First-principles data

formula, system, method, remark, result
Zn(C2H5)(acac)(a) → Zn(C2H5)(a) + acac(a) on ruthenium(0001), acac: acetylacetonate, r²SCAN+rVV10//rev-vdW-DF2, this method puts whole depositions too far uphill, ΔrE for separately adsorbed species 0.06 eV
surface step CNH2(ads) → CNH(ads) + H(ads) on CsCl-structured RuSi(110) with mixed Ru/Si termination, -, RPBE//rev-vdW-DF2, not checked against measurements, ΔrE for separately adsorbed species -0.07 eV
the reaction SiCl2F* → SiClF* + Cl* on Ni/Si-terminated NiSi(010) (axes b < a < c), -, rev-vdW-DF2, not checked against measurements, ΔrE for separately adsorbed species -0.65 eV
amorphous HfO2 surface bearing 6.7 OH groups per nm², "reaction O-H* + MoO2Cl2 → O-MoO2Cl* + HCl at a full inhibitor layer of acetylacetone (enol) (bound by Hacac + OH* → C5H7O2* + H2O; 3.3 per nm²), surface cell area 1.19 nm²", HSE06-D3(BJ)//r²SCAN+rVV10, not checked against measurements; one patch of a glass that a learned potential made, E(adsorbed products) − E(separated reactants) -0.25 eV; energy of the separated products relative to the separated reactants 0.14 eV
breakdown of CH2C already adsorbed on Si-terminated NiSi2(111) into CH2* and adsorbed C, -, r²SCAN+rVV10//rev-vdW-DF2, not checked against measurements, ΔrE for separately adsorbed species 1.70 eV
dissociation of adsorbed cyclo[CCHCHCHCH] into cyclo[CCCHCHCH]* and H* on Al/Ni-terminated NiAl(110), -, RPBE//rev-vdW-DF2, not checked against measurements, ΔrE for separately adsorbed species 0.01 eV
disordered RuO2 adlayer on Ru(0001) with surface OH coverage of 3.8 per nm² (model of native RuOx on Ru), "reaction Hacac → acac* + H* (by O-H scission; Hacac = acetylacetone (enol)), surface cell area 1.57 nm²", rev-vdW-DF2//r²SCAN+rVV10, not checked against measurements; its electronic state is in doubt; one patch of a glass that a learned potential made, E(adsorbed products) − E(separated reactants) -0.94 eV
CNC* → CN* + C* on Co(0001), -, optB88-vdW//rev-vdW-DF2, not checked against measurements, ΔrE for separately adsorbed species -0.69 eV
iPr-amd* + HCOOH* → HiPr-amd* + HCOO* on the Cu(111) surface, "HiPr-amd: N,N'-diisopropylacetamidine, iPr-amd: N,N'-diisopropylacetamidinate", optB88-vdW//rev-vdW-DF2, not checked against measurements, ΔrE for separately adsorbed species -0.61 eV
methylated a-SiO2 (SiOCH model) with 2.8 Si-CH3 and 1.4 OH per nm², "reaction O-H* + SiMe3(NMe2) → O-SiMe3* + HNMe2 (SiMe3(NMe2) = (dimethylamino)trimethylsilane), surface cell area 1.45 nm²", r²SCAN+rVV10, not checked against measurements; one patch of a glass that a learned potential made; the slab may have a lower form, "E(adsorbed products) − E(separated reactants) -1.41 eV; energy of the separated products relative to the separated reactants -1.00 eV; byproduct desorption energy, E_des 0.41 eV"
the reaction C2* → 2 C* on Al/Ir-terminated IrAl(110), -, optB88-vdW//rev-vdW-DF2, not checked against measurements, ΔrE for separately adsorbed species 1.36 eV
dissociation of CHNH* into CNH* and H* on N-terminated ε-TaN(10-11), -, RPBE//rev-vdW-DF2, not checked against measurements, ΔrE for separately adsorbed species 0.33 eV
AlH3(N(CH3)3)(ads) → AlH2(N(CH3)3)(ads) + H(ads) on Mo(110), -, RPBE//rev-vdW-DF2, this method puts whole depositions too far uphill, ΔrE for separately adsorbed species -0.16 eV
elementary step Mo(OH)Cl2* → Mo(OH)Cl* + Cl* on β-Mo2N(001) (Mo/N termination), -, optB88-vdW//rev-vdW-DF2, this method puts whole depositions too far uphill, ΔrE for separately adsorbed species -0.21 eV
the reaction CHC* → C2* + H* on Hf/N-terminated HfN(100), -, r²SCAN+rVV10//rev-vdW-DF2, not checked against measurements; the program warned about an electronic state, ΔrE for separately adsorbed species 0.19 eV
silicon (100)-(2×1) surface in which every dimer carries one NH2 group and one hydrogen atom (NH2 always on the same side of the row), "reaction Si-H* + aniline → Si-NHPh* + H2, surface cell area 1.18 nm²", optB88-vdW//r²SCAN+rVV10, not checked against measurements, "E(adsorbed products) − E(separated reactants) -0.70 eV; energy of the separated products relative to the separated reactants -0.65 eV; byproduct desorption energy, E_des 0.06 eV"
phosphorus-doped oxide (PSG) with 1 P per 8 Si (Si32P4O74 cell), "reaction Si-O + HF → Si-F + H-O of one molecule with one Si-O bond, a single typical 1.61 Å bond between the attacked Si (bound to 4 O) and the leaving O (bound to 2 Si, bond angle 162°)", rev-vdW-DF2 on r²SCAN+rVV10 geometries, the same calculation in r2SCAN+rVV10 missed its lab check on reaction energies; the glass is a bond-switching model, "energy of reaction from the separated gas molecule and glass, negative when energetically favored -0.24 eV"
dissociation of adsorbed CH3CHC into CH2CHC* and H* on Al-terminated θ-CuAl2(001), -, r²SCAN+rVV10//rev-vdW-DF2, not checked against measurements, ΔrE for separately adsorbed species 0.33 eV
otherwise H-covered 4H-SiC(000-1), "reaction SiCl2(g) → SiCl2* (addition to dangling bonds; one Si atom bonds to the bare site) at a bare C atom, a neighbouring C bears H, 0.98 nm² cell", HSE06-D3(BJ)//r²SCAN+rVV10, not checked against measurements, ΔE_rxn from the separated reactants to the product -2.82 eV
IrF4(a) → IrF3(a) + F(a) on the Ir(111) facet, -, rev-vdW-DF2, this method puts whole depositions too far uphill, ΔrE for separately adsorbed species -0.56 eV
the reaction CH3N* → CH3* + N* on Co/Si-terminated CoSi(100), -, RPBE//rev-vdW-DF2, not checked against measurements, ΔrE for separately adsorbed species 0.39 eV
reaction Ti(CH3CH(CH3)O)(NH2)* → Ti(CH3CH(CH3)O)* + NH2* on N/Ti-terminated TiN(100), -, RPBE//rev-vdW-DF2, this method puts whole depositions too far uphill, ΔrE for separately adsorbed species 1.83 eV
a-Si3N4 with 4.3 NH2/nm² and 4.3 NH/nm², "reaction NH2* + AcOH → OAc* + NH3 (AcOH = acetic acid), surface cell area 1.16 nm²", HSE06-D3(BJ)//r²SCAN+rVV10, not checked against measurements; its edge-sharing tetrahedra may be unusually reactive; one patch of a glass that a learned potential made; the slab has a lower form, "E(adsorbed products) − E(separated reactants) -0.92 eV; energy of the separated products relative to the separated reactants -0.63 eV; byproduct desorption energy, E_des 0.29 eV"
amorphous TiO2 surface bearing 4.1 OH groups per nm², "reaction MoCl5 → MoCl4* + Cl* at a full inhibitor layer of 3-hexyne (bound by hexyne + H* → C6H11*; 2.7 per nm²), less one molecule per cell,, surface cell area 1.46 nm²", optB88-vdW//r²SCAN+rVV10, not checked against measurements; one patch of a glass that a learned potential made, E(adsorbed products) − E(separated reactants) -1.44 eV